First-principles data

- Nb₂Ta₆Ti (P3̄m1, #164): r2SCAN meta-GGA nearest neighbours (Ta–Ta) 2.81 Å, nearest neighbours (Nb–Nb) 2.83 Å, nearest neighbours (Ti–Ta) 2.84 Å
- SiP2O7 (Pa-3): r2SCAN meta-GGA nearest neighbours (P–O) 1.50 Å, nearest neighbours (Si–O) 1.75 Å
- Mn₆HfSi₆ (P6/mmm, #191): r2SCAN meta-GGA nearest neighbours (Mn–Si) 2.43 Å, nearest neighbours (Si–Si) 2.43 Å, nearest neighbours (Hf–Si) 2.71 Å
- LaNi2Al (Pmmn): r2SCAN meta-GGA nearest neighbours (Ni–Al) 2.43 Å, nearest neighbours (La–Ni) 2.82 Å